Computed values

Q: What does PBE+D3(BJ) give for In2O2Te (I4/mmm) (remark: doubtful: it includes the strain energy of another functional's geometry)?
A: The formation enthalpy is -0.9 eV/atom.

Task: estimate the PBEsol result for FePtPdNi (Pmmm).
Answer: formation enthalpy -0.1 eV/atom

Q: What does PET-OMat-S (machine-learned potential) give for Ni6 Pd1 Pt1 (Pmm2)?
A: The formation enthalpy is 0.0 eV/atom.

Task: estimate the TPSS result for SnWS5 (I4mm) (remark: doubtful: it includes the strain energy of another functional's geometry).
Answer: formation enthalpy 0.0 eV/atom

Task: estimate the r²SCAN+rVV10 result for Mo1 Ta1 W1 (P3m1).
Answer: formation enthalpy -0.1 eV/atom

Q: What does PBE give for Mg2 O4 Zr1 (Fd-3m)?
A: The formation enthalpy is -3.0 eV/atom.

Task: estimate the PBE+U result for Ni2Mn5VO12 (C2/m).
Answer: formation enthalpy -1.7 eV/atom

Task: estimate the PBEsol result for Heusler LiNi2Sn.
Answer: formation enthalpy -0.3 eV/atom